First-principles data

[r2SCAN+rVV10//rev-vdW-DF2] reaction Rh(Me-amd)(CO)2(g) + 3 O2(g) → Rh(s) + 4 CO2(g) + 2 HCN(g) + 7/2 H2(g), Me-amd: N,N'-dimethylacetamidinate (remark: this method missed its lab check, putting depositions too far uphill): electronic reaction energy = -8.81 eV, reaction free energy with each gas at 1 bar (200 °C) = -12.75 eV, reaction free energy with each gas at 1 bar (300 °C) = -13.41 eV, reaction free energy with each gas at 1 bar (400 °C) = -14.08 eV